Within PET-OMat-S+D3(BJ) (machine-learned potential), CdCl2-type CdBr2 is found to have an atomic volume of 29.2 Å3/atom.
Within CHGNet 0.3.0 (machine-learned potential), Na3Y3Se5S (space group Cm) (at a pressure of 1 GPa) is found to have an atomic volume of 24.8 Å3/atom.